First-principles data

Formula	Space group	Theory	E_f [eV per atom]
CuBiTe	Pmn2₁, #31	DFT-HSE06	-0.03